Task: estimate the derived from r²SCAN, and from the RPA on the lowest face (on RPBE's orbitals, with r²SCAN's relaxation) result for MgIrSn (F-43m).
Answer: shear modulus–atomic spacing product normalised to the RPA surface energy γ_RPA 8.8